Simulation summary

PBE run on barium neodymium niobate (Ba₂NdNbO₆) in C2/m finished: mean distance from the Nd site to its 6 nearest neighbours = 2.335 Å
PBE0 run on Pb5Zr3Ti2O15 in Cm finished: calculated band gap = 4.53 eV
PBEsol run on ordered Ga₀.₅Al₀.₅Sb in Pmc2₁ (remark: doubtful) finished: mean electron mass = 0.13 m_e
HSE06 run on YScGaN₃ in P3m1, on the lattice of YScAlN3 finished: calculated band gap = 1.83 eV
r2SCAN run on chalcopyrite copper indium diselenide in I4̄2d (remark: doubtful: the gap is so narrow that the bands may be crossed or inverted) finished: calculated band gap = 0.04 eV; vs measured: band gap 1.01 eV (tetragonal, direct)
PBE run on Ca3SbN in Pm-3m, -2% uniaxial strain along [110] finished: energy relative to the unstrained cell = 3.523 meV/atom, uniaxial stress, positive in tension = -2.461 GPa
PBEsol run on Cu₂InGaO₄ in P3̄m1, +1.5% uniaxial strain along [0001] finished: energy relative to the unstrained cell = 2.755 meV/atom, uniaxial stress, positive in tension = 4.882 GPa
PBE run on Mg2SiO4 in I4/mmm finished: lattice constant a = 3.502 Å, lattice constant c = 10.73 Å, density = 3.552 g/cm³, mean distance to the nearest neighbour = 1.823 Å, shortest distance from Mg to its first shell of neighbours = 1.960 Å, longest distance from Mg to its first shell of neighbours = 1.960 Å; vs measured: Mg2SiO4 (olivine, Pnma): density 3.21 g/cm³
r2SCAN+D3(BJ) run on Ti₄S₂Se₃Te₃ in P3m1 finished: density = 5.243 g/cm³, mean distance to the nearest neighbour = 2.576 Å, lattice constant a = 3.582 Å, lattice constant c = 24.95 Å, mean distance from the Ti site to its 6 nearest neighbours = 2.598 Å
PET-OMat-S (machine-learned potential) run on FeBiI in Pmn2₁, -0.75% uniaxial strain along [001] finished: energy relative to the unstrained cell = 0.514 meV/atom, uniaxial stress, positive in tension = -0.871 GPa
PBEsol run on normal spinel zinc orthostannate finished: volume = 11.5 Å³/atom
rev-vdW-DF2 run on Ga2AsBr in R3m, +1% biaxial strain in the (0001) plane finished: lattice constant a = 4.085 Å, lattice constant c = 23.77 Å, density = 4.268 g/cm³, mean distance to the nearest neighbour = 2.572 Å, shortest distance from Br to its first shell of neighbours = 2.763 Å, longest distance from Br to its first shell of neighbours = 2.763 Å
MACE-MPA-0 (machine-learned potential) run on Fe₂PtPdNi₄ in Pmmm finished: energy of formation = -0.11 eV/atom
PBE run on Ba₂TiSnO₆ in Fm3̄m, +2.25% biaxial strain in the (110) plane, other dimensions held finished: energy relative to the unstrained cell = 14.09 meV/atom, mean in-plane stress, positive in tension = 7.191 GPa
PBE run on AgCuAl₂O₄ in P6̄m2, at 9 GPa finished: calculated smallest direct gap = 2.117 eV
PW91 run on zinc germanium nitride (ZnGeN₂) in Pmc2₁ finished: calculated band gap = 1.17 eV; vs measured: ZnGeN2 (orthorhombic, Pna21): band gap 3.3 eV
PBE run on ordered HgS₀.₅Se₀.₅ in P3m1, +1% uniaxial strain along [0001] finished: lattice constant a = 4.321 Å, lattice constant c = 7.169 Å, density = 7.338 g/cm³, mean distance to the nearest neighbour = 2.632 Å, shortest distance from Hg to its first shell of neighbours = 2.605 Å, longest distance from Hg to its first shell of neighbours = 2.727 Å
optB88-vdW run on Nb₂CN in P4/mmm, +4.5% shear strain between [001] and [110] (remark: doubtful: the differences between the cells may be largely numerical noise or rounding) finished: density of states within about 0.2 eV of the Fermi level = 0.464 states/eV per atom
r2SCAN run on YSc₂InN₄ in R3m, +1.5% biaxial strain in the (0001) plane (remark: doubtful) finished: hole mass (harmonic mean over directions) = 0.645 m_e
PBEsol run on BaPbGe₂O₆ in P4/mmm finished: density = 8.355 g/cm³, mean distance to the nearest neighbour = 2.091 Å, lattice constant a = 3.879 Å, lattice constant c = 7.739 Å, mean distance from the Ge site to its 6 nearest neighbours = 1.938 Å
WC run on ordered Ga₀.₅Al₀.₅N in P3m1, P3m1 order with 17% unlike pairs (remark: doubtful: it includes the strain energy of another functional's geometry) finished: energy of formation = -1.03 eV/atom
r2SCAN run on GeBi₂S₂Te₂ in I4̄m2 finished: volume = 29.9 Å³/atom
PBE+D3(BJ) run on KHP2O6 in R32 finished: volume = 8.1 Å³/atom
LDA run on GaSbBN₃ in P3m1, on the lattice of GaAlBN3 finished: density of states within about 0.4 eV of the Fermi level = 0.114 states/eV per atom